## Al3Ta [I4/mmm], (211) surface, outer planes as cut: Al/Al/Al/Ta at depths of 0.0/0.4/0.8/1.3 Å, axes: 3.8 × 3.8 × 8.6 Å
rev-vdW-DF2 results
remark: not checked against measurements
surface energy (at mid-range chemical potentials): 1.8 J/m²
surface energy (Al-poor limit): 1.9 J/m²
surface energy (Al-rich limit): 1.7 J/m²

## a free-standing (110) film of 6 cation layers cut from tetragonal (P42/nmc) HfO2, indexed on a 3.6 × 3.6 × 5.2 Å cell, in-plane lattice relaxed, with areas as cut, bare, held to its symmetry
LDA on r2SCAN+rVV10 geometries results
remark: not checked against measurements; keeps its phase only while its symmetry is held
surface energy (mean of both faces): 2.1 J/m²
energy relative to the bulk monoclinic (P21/c) phase: 673.6 meV per cation
magnitude of the difference between its faces' vacuum levels: 0.00 eV